First-principles data

G0W0@ωB97X-D3(BJ)//ωB97X-D3(BJ) run on gaseous MoOI2, name: diiodooxomolybdenum (remark: not checked against measurements) finished: binding energy of the occupied level numbered 7 from the HOMO, degenerate sets counted once = 11.0 eV, binding energy of the occupied level numbered 8 from the HOMO, degenerate sets counted once = 11.5 eV, binding energy of the occupied level numbered 9 from the HOMO, degenerate sets counted once = 11.9 eV, binding energy of the occupied level numbered 10 from the HOMO, degenerate sets counted once = 12.2 eV, binding energy of the occupied level numbered 11 from the HOMO, degenerate sets counted once = 14.4 eV, binding energy of the occupied level numbered 12 from the HOMO, degenerate sets counted once = 14.5 eV
LDA on r2SCAN+rVV10 geometries run on a free-standing (001) film of 6 cation layers cut from polar orthorhombic (Pca21) ZrO2, polar axis c, 1×2 cell, with 2 × (OH⁻ added on the positive face and H⁺ added on the negative face), doped with 2 Gd for Zr and 1 O vacancy per 53 Å² cell, dopants in the outermost cation layer at the polarization's negative face (remark: the same calculation in r2SCAN+rVV10 missed its lab check; includes a lasting rearrangement of the host; the doped film is only metastable with the dopants in the middle; includes a rearrangement of a face with the dopants in the middle) finished: E_seg vs. mid-film position (negative = favourable) = -0.302 eV per Gd
PBE0-D3(BJ)/SMD//B3LYP-D4 run on Ti silicate Ti-O scission by OH⁻ (TiF3-OSi(OH)3 cluster, aqueous phase), microsolvated by 3 additional H2O, c(etchant) = 1 mol/L, bond hydrolysis (remark: this method missed its lab check; the metal has fewer neighbors than in many solids, so may react far more easily than its film; the metal may hold too few waters; ωB97M-V's barriers on metals are below measured ones; forms with a further bridge, which can be much lower, were left out) finished: largest free energy barrier at 25 °C measured from the reactants or any preceding minimum = 24.2 kJ mol⁻¹, log10(k_Eyring/s⁻¹) per bond at 25 °C with 1 mol/L etchant = 8.5
RPBE run on Mo at the coincidence interface of Ru(0001) with N-terminated wurtzite AlN(000-1), one solute atom per 0.76 nm², matched at 4:3 surface cells, rotated by 30°, AlN strained by 0.5% and 0.5% (remark: the same calculation in r2SCAN missed its lab check; an idealized interface, with no sites tried inside the AlN) finished: Rice-Wang change in work of separation per solute atom, solute on the Ru fracture surface (negative if embrittling) = 0.24 eV
r²SCAN run on ZnO in P63mc, wurtzite structure, in hydrostatic tension finished: three times the bulk modulus (3B) = 450 GPa
optB88-vdW//rev-vdW-DF2 run on CH3C(CH3)NCCH2 adsorbed on the Al/Cu-terminated (001) surface of η2-CuAl, indexed with b < c < a (remark: the same calculation in rev-vdW-DF2 missed its lab check) finished: formation energy relative to CH4(g), NH3(g) and H2(g) = 4.18 eV
r2SCAN ΔSCF on HSE06 geometries run on Al2O3 on As-terminated In0.5Ga0.5As(001), In atom (bonded to 1 H at 2.11 Å and 3 As at 2.56 to 2.58 Å; bonded to the added H; 8.0 Å into the In0.5Ga0.5As from the interface) at interstitial H (charge +1; 9.0 Å into the In0.5Ga0.5As from the interface) in a stack (remark: atoms' shifts narrowly missed their lab check; one small model of the interface; the alloy is an ordered stand-in) finished: In 3d core-level shift (CLS) referenced to the same atom in the defect-free cell = 0.74 eV
r2SCAN+rVV10 run on GeS2 (amorphous), reaction S-S + NH3 → S-NH2 + H-S of one molecule with one S-S bond, at one 2.06 Å bond picked as typical, with the attacked S bonded to 2 S, and the leaving S to 1 S and 1 Ge at an angle of 96° to the bond, at the transition state (remark: a learned potential made the glass) finished: magnitude of the imaginary frequency with all other glass atoms fixed = 688 cm-1, S···S separation between the attacked centre and the departing atom = 3.17 Å, distance between the attacked S and the N of the molecule = 1.73 Å, interatomic distance between the reacting molecule's N and the migrating H = 1.38 Å, distance d(S–H) between the leaving and transferred atoms = 1.55 Å
PBE0-D3(BJ)/SMD//B3LYP-D4 run on Ge-Ge bond-breaking step in germanium etching by aqueous F⁻ (cluster model Ge(GeH3)(OH)2-GeH3), 2 additional explicit H₂O, etchant at 1 mol L⁻¹, associative reaction path (remark: this method missed its lab check; ωB97M-V's barriers for Ge and SiGe are far above those from measured etch rates) finished: largest free energy barrier at 25 °C measured from the reactants or any preceding minimum = 103.0 kJ mol⁻¹, log10(k_Eyring/s⁻¹) per bond at 25 °C with 1 mol/L etchant = -5.3
r2SCAN+rVV10//rev-vdW-DF2 run on WBr5 + 5/4 SiH4 → W + 5/4 SiBr4 + 5/2 H2 (solid W, all other species gaseous) (remark: this method missed its lab check, putting depositions too far uphill) finished: electronic reaction energy ΔE_r = -2.92 eV, free energy change of the reaction at 200 °C, 1 bar of each gas = -3.64 eV, free energy change of the reaction at 300 °C, 1 bar of each gas = -3.77 eV, free energy change of the reaction at 400 °C, 1 bar of each gas = -3.91 eV
r2SCAN+rVV10 run on originally bare (1-102) face of alpha-Al2O3 with 1.6 oxygen atoms removed per square nanometer and 2 Br put in place of each, surface area of 1.22 nm² per cell (remark: a rebuilt layer, which a real surface needn't reach) finished: E_HOMO of the slab's top half (vs. vacuum level) = -7.18 eV, CBM of the slab's upper half vs. vacuum = -2.39 eV
r2SCAN+rVV10 run on N2H4 on the fully Si–Cl terminated Si(111) surface, associative (non-dissociative) adsorption at 0.87 nm⁻² finished: total Bader charge summed over the adsorbate atoms, net of nuclear charge = 0.00 e, adsorption-induced vacuum level shift = 0.41 eV
r²SCAN run on amorphous Ga-Zn-O with Ga:Zn = 1:1, O atom (bonded to 2 Ga and 1 Zn; 3.81 Å from the defect) at interstitial H (charge -1; as H on metal; nearest metals Zn at 1.7 Å, Zn at 1.7 Å, Ga at 2.6 Å, Ga at 3.0 Å and Zn at 3.4 Å) (remark: not checked against measurements; a learned potential made the glass; the structure isn't a minimum in HSE06; usually not the lowest form at this charge; without the cell's charged background, about 0.2 eV higher per unit of positive charge; with the core hole its sign may differ) finished: initial-state contribution to the O 1s binding energy shift from the average over O atoms in the defect-free film = -0.09 eV, initial-state contribution to the O 1s binding energy shift, referenced to the same atom with no defect present = 0.05 eV
LAK on r2SCAN geometries run on a-InGaZnO4 cooled at a rate of 3 × 10¹² K/s, In atom (with a share of the trapped electrons; neighbours O at 2.06, 2.21, 2.41 and 2.42 Å; nearest metal In at 2.85 Å; 2.13 Å from the defect) at an O vacancy with one H 2.1 Å away (charge -1; as H on metal; the missing O was bonded to 2 In, 1 Ga and 1 Zn; the metals nearest to the vacant site are In at 1.3 Å, In at 2.1 Å, Ga at 2.3 Å, Zn at 2.7 Å and Ga at 3.4 Å) (remark: such values missed their lab check, which had only other elements; a learned potential made the glass; metals trap two of the electrons, and in HSE06 such forms are almost never as stable as charge +1; the sign means little, as η is near 1) finished: QCC C_Q for In-115 = -366 MHz, η_Q = 0.95
r²SCAN run on single O atom inserted into amorphous Ti47N33O20, single cell, highest saddle point on the lowest-barrier percolation path, Ti neighbors at 2.02, 2.02 and 2.28 Å (remark: a learned potential made the glass; no mode is imaginary here, as the unstable one also moves the host) finished: ν_min of the three O modes (host fixed) = 96 cm-1, middle of the three O normal-mode frequencies in a rigid host = 419 cm-1, oxygen vibrational wavenumber in the fixed host (highest of three modes) = 485 cm-1
finite-field PBEsol run on (001) face of germanium (2×1 structure, rest of the surface covered with H), those unreacted Ge-H bonds that were held in place (15 per cell) around the step GeH3* → GeH* + H2(g) (at the two atoms of one dimer (Ge-GeH3 and Ge-H)), in-plane cell area of 2.6 nm² (remark: not checked against measurements; the product may have lower forms; each bond is taken as a local mode) finished: total integrated IR intensity of their stretching bands after the step (out-of-plane polarization) = 329 km/mol
r²SCAN run on amorphous Ga-Zn-O with Ga:Zn = 2:1, Ga atom (bonded to 4 O; 3.67 Å from the defect) at an O vacancy (charge +2; the missing O was bonded to 2 Ga and 1 Zn; nearest metals Zn at 2.2 Å, Ga at 2.9 Å, Ga at 3.4 Å, Ga at 3.4 Å and Zn at 3.4 Å) (remark: such values missed their lab check; a learned potential made the glass; includes a lasting rearrangement of the glass; the sign means little, as η is near 1) finished: ⁷¹Ga C_Q = 16.1 MHz, η_Q = 0.90
RPBE run on (001) silicon with a SiO2 overlayer, Si dangling bond (backed by three Si, a centre of the Pb family) near the interface, 0.9 Å into the Si from interface 1, total charge 0, reaction: Si-Cl + H2O → Si-OH + HCl (remark: one path at one site in one model; not checked against measurements) finished: barrier for the forward reaction = 1.61 eV
HISS run on rutile tin dioxide in P4_2/mnm, Pt_Sn, μ_tot(q = +1) = 1 μB, μ_tot(q = 0) = 0 μB (remark: this method missed its lab check) finished: (+1/0) donor level above the valence band = 1.09 eV, donor ionization energy (+1/0) = 2.96 eV
PBEsol ΔSCF on r2SCAN+rVV10 geometries run on AlN(0001) with 3/4 ML of F (1 ML = one per top-layer Al atom), Cl atom (bonded to Si, and to Al of the surface) of intact adsorbed SiMe3Cl, adsorption density 1.00 nm⁻² (remark: its lab check passed, but had no case like this; the slab has an unscreened polarization field; the slab's own field lowers the top's lines by roughly 0.55 eV against the substrate's; at best metastable, as a reacted form is lower; a bond of the surface opens) finished: Cl 2p3/2 BE (vs. E_vac of the adsorbate-free surface, one-point calibration to experiment) = 206.59 eV
RPBE run on interfacial Mo in the Ir(111)/bcc-Ta(110) coincidence-lattice supercell, 1 solute per 0.77 nm², 6:5 surface unit cell match, twist angle 19.5°, Ta strain 0.8% and -1.3% (remark: the same calculation in r2SCAN missed its lab check; an idealized interface, with no sites tried inside the Ta; the conductor would break within itself first) finished: Rice-Wang change in work of separation per solute atom, solute on the Ta fracture surface (negative if embrittling) = 2.12 eV
ωB97M-V//ωB97X-D3(BJ) run on ligand-exchange pathway from AlH(CH3)2 + SiH4 to AlH2(CH3) + SiH3CH3 in the gas phase (remark: not checked against measurements) finished: activation enthalpy at 298 K relative to the separated reactants on the singlet surface = 90.8 kJ mol⁻¹
RPBE on rescaled r2SCAN geometries run on zirconium trialuminide in I4/mmm, unsupported (101) film with a thickness of 2 nm, made, D0_23 structure, 41-layer slab, both surfaces Al-terminated, cut plane 0.49 Å above the next Al layer, T = 300 K, current along [010] (remark: not checked against measurements) finished: ballistic conductance per unit width = 9.26 G₀/nm, area-normalized ballistic conductance = 0.356 ×10¹⁵ S/m², ballistic conductance per unit area normalised by its bulk value = 0.832, σ/σ_bulk in the constant relaxation time approximation with τ = τ_bulk = 0.452
r2SCAN+rVV10 run on (21-30)-plane 180° domain wall of wz-CuBr, IDB* structure, kink-kink separation 2.5 cells, kink-mediated wall motion using the existing kinks, ε_biax = -3% (⊥ polar axis) (remark: not checked against measurements; the cell's two walls may interact; the functionals may have ended in unlike forms of the wall; a lower form on the path isn't counted) finished: domain-wall energy = -32.9 mJ/m²